Crystal; Case; Functional; Remark; Interfacial O–Ti contact density (O in the film, Ti in the electrode) [per nm²]; Shortest O(film)–Ti(electrode) distance [Å]; Average contact length d_avg from oxygen in the film to titanium in the electrode [Å]; Interfacial Zr–Ti contact density (Zr in the film, Ti in the electrode) [per nm²]; Shortest Zr(film)–Ti(electrode) distance [Å]; Average contact length d_avg from zirconium in the film to titanium in the electrode [Å]
shorted FeCAP made of (001)-oriented Pca21 Hf0.5Zr0.5O2 and (111)-oriented, titanium-terminated TiN electrodes; 8 cation planes thick, ordered alloy, rock-salt TiN strained to fit the film, abrupt single-domain model, polarization counted from cubic fluorite, with Mo in place of the metal of the electrode's first plane at its top interface, polarized toward the top interface, at the interface that the polarization points away from; r2SCAN+rVV10; not checked against measurements; 22.7; 2.07; 2.15; 12.6; 2.94; 3.44